Simulation summary

* P at the fcc Cu Σ27(115)[1$\bar{1}$0] symmetric tilt grain boundary, solute swapped for a Cu atom 2.0 Å from the plane of the boundary, one per 1.00 nm² of boundary area: DFT (r2SCAN) (remark: this method missed its lab check) solute binding energy relative to a substitutional site in bulk Cu, negative if bound -0.19 eV
* P at the Cu(001)/TiN(001) coincidence interface, area per solute 0.83 nm², supercell with 13:9 surface cells, rotation angle 33.7°, in-plane strains in TiN of 1.5% and 1.5%: RPBE (remark: not checked against measurements; an idealized interface, with no sites tried inside the TiN) E$_{seg}$,min (from a bulk Cu substitutional site, negative if bound) -0.89 eV